DFT results

When β-VO(SO₄) is calculated with r2SCAN+U, the elastic shear modulus is 45 GPa and the Young's modulus (Y) is 109 GPa.